DFT results

1. NaTlIrF6 (space group P-31c): r2SCAN meta-GGA volume 18 Å³ per atom
2. K3NaBe2F8 (space group P-3m1): r2SCAN meta-GGA volume 14 Å³ per atom
3. Y2Rh3Si5 (space group Ibam): r2SCAN meta-GGA volume 16 Å³ per atom
4. YPdPtAl (space group P-6m2): r2SCAN meta-GGA volume 19 Å³ per atom
5. Ba3Cu2Sn7 (space group Cmmm): r2SCAN meta-GGA volume 28 Å³ per atom
6. Sr3Al2NpO9 (space group P-3m1): r2SCAN meta-GGA volume 12 Å³ per atom
7. TiRuTe (space group F-43m): r2SCAN meta-GGA volume 19 Å³ per atom
8. Si3CCl7 (space group C2/c): r²SCAN+rVV10 volume 25 Å³ per atom
9. NaCeO(PO4) (space group C2/c): r2SCAN meta-GGA volume 14 Å³ per atom
10. MnPd3Pt2 (space group Cmmm): r2SCAN meta-GGA volume 15 Å³ per atom
11. Ni2CoO2(BO3) (space group Pbam): r²SCAN+U volume 9 Å³ per atom
12. LaRuB2 (space group Cmcm): r2SCAN meta-GGA volume 14 Å³ per atom